Computed values

Task: estimate the DFT (r2SCAN) result for amorphous tin germanium zinc indium oxide (Sn0.44Ge0.26Zn0.25In0.05O1.725) (remark: a learned potential made the glass).
Answer: static dielectric constant 12.9